First-principles data

Crystal & System & Theory & Remark & Result \\
\hline
Ta adatom on Rh(110) & - & DFT-PBEsol & the adatom is metastable, as it's lower once it enters or rearranges the surface & distance to the nearest Rh atom (at its lowest site) 2.44 Å; height above the clean surface's outermost atom (at its lowest site) 1.17 Å; Bader charge (at its lowest site) 1.09 e; magnitude of its Hirshfeld spin moment (at its lowest site) 0.00 μB \\
V-substituted SnO$_2$ (P42/mnm, Sn-site dopant fraction x = 4.17%, N_V = 1.1×10²¹ cm⁻³) & neutral dopants on a regular lattice, r2SCAN cell of the dopant-free crystal, SOC off & TASK on r2SCAN geometries & not checked against measurements & calculated mean energy of the lowest majority-spin impurity band in the gap (above the valence band edge) 1.20 eV; calculated bottom of the lowest majority-spin impurity band in the gap (above the valence band edge) 1.19 eV; calculated top of the lowest majority-spin impurity band in the gap (above the valence band edge) 1.20 eV; filling of the lowest majority-spin impurity band in the gap 100 %; share on V of the lowest majority-spin impurity band in the gap 84 %; share on V's neighbors of the lowest majority-spin impurity band in the gap 6 % \\
SiHN(CH$_3$)$_2$* dissociation to SiN(CH$_3$)$_2$* and H* on Mo/Si-terminated t-MoSi$_2$(110) & - & rev-vdW-DF2 & not checked against measurements & reaction energy (each species adsorbed separately) 0.06 eV \\
the reaction CH3NC(CH3)NC* + O* → CH2NC(CH3)NC* + OH* on Co(0001) & - & rev-vdW-DF2 & this method missed its lab check & activation barrier from the separately adsorbed reactants 1.32 eV \\